DFT results

Crystal	Space group	Method	Result
GaBiY2S6	P21/m, #11	r²SCAN+rVV10	average QTAIM atomic volume of Y 14.2 Å3; average QTAIM atomic volume of Bi 23.0 Å3; average QTAIM atomic volume of Ga 13.2 Å3; average QTAIM atomic volume of S 30.7 Å3
La3Ge5	Cmcm, #63	r²SCAN	average QTAIM atomic volume of La 23.2 Å3; average QTAIM atomic volume of Ge 24.4 Å3
SnIn2BiTe4	P2/m, #10	r²SCAN+rVV10	average QTAIM atomic volume of Bi 27.9 Å3; average QTAIM atomic volume of In 24.5 Å3; average QTAIM atomic volume of Sn 25.7 Å3; average QTAIM atomic volume of Te 37.4 Å3
NiCu4Zn3	Immm	r²SCAN	average QTAIM atomic volume of Ni 12.5 Å3; average QTAIM atomic volume of Cu 12.0 Å3; average QTAIM atomic volume of Zn 11.7 Å3
HfInSr2O6	P21/c, #14	r²SCAN	average QTAIM atomic volume of Sr 16.4 Å3; average QTAIM atomic volume of In 11.1 Å3; average QTAIM atomic volume of Hf 9.7 Å3; average QTAIM atomic volume of O 14.2 Å3
UBeSr2S5	Cmc21, #36	r²SCAN	average QTAIM atomic volume of Sr 18.7 Å3; average QTAIM atomic volume of Be 2.3 Å3; average QTAIM atomic volume of U 19.4 Å3; average QTAIM atomic volume of S 30.5 Å3
AuCu2Pt8	C2/m, #12	r²SCAN	average QTAIM atomic volume of Pt 16.0 Å3; average QTAIM atomic volume of Cu 10.1 Å3; average QTAIM atomic volume of Au 15.5 Å3
PuCrRbO6	P21, #4	r²SCAN+U	average QTAIM atomic volume of Rb 27.4 Å3; average QTAIM atomic volume of Cr 7.1 Å3; average QTAIM atomic volume of Pu 16.3 Å3; average QTAIM atomic volume of O 17.2 Å3